Task: estimate the ωB97M-V//r2SCAN+rVV10 result for the reaction C4H11O3Si* + H* → C4H10 + H2O3Si* at a full inhibitor layer of butyltrihydroxysilane (bound by Si(nBu)(OH)3 + OH* → SiC4H11O3* + H2O; 4.2 per nm²) on a-HfO2 (6.7 OH/nm²) (surface cell area 1.19 nm²) (remark: r2SCAN+rVV10 missed its lab check on layers' densities and losses; a higher saddle may lie on the way; one patch of a glass that a learned potential made; other bonds change too).
Answer: activation energy (E_act) 3.29 eV

Q: What does optB88-vdW//r2SCAN+rVV10 give for the reaction [C2H3O2]* + Ru(EtCp)(NC4H4) → EtCp* + [C2H3O2]Ru(NC4H4)* (Ru(EtCp)(NC4H4) = (ethylcyclopentadienyl)(pyrrolyl)ruthenium) at a full inhibitor layer of acetic acid (bound by AcOH → C2H3O2* + ½ H2; 5.6 per nm²) on bare TiN(100) (1.78 nm² cell) (remark: not checked against measurements; from a constrained structure, not a true saddle; its electronic state is in doubt)?
A: The activation barrier relative to the adsorbed state is 5.22 eV.

Task: estimate the rev-vdW-DF2//r2SCAN+rVV10 result for the reaction RuCp2 → Ru(C5H5)* + C5H5* (opening one of the surface's Si-O bonds; RuCp2 = bis(cyclopentadienyl)ruthenium) on amorphous SiO2 with 4.1 Si-CH3 per nm² (1.45 nm² cell) (remark: r2SCAN+rVV10 missed its lab check on barriers; may include the release of crowding strain; one patch of a glass that a learned potential made; the saddle may be that of another motion; the slab may have a lower form).
Answer: activation barrier relative to the adsorbed state 4.55 eV and apparent barrier (transition state vs. separated reactants) 4.06 eV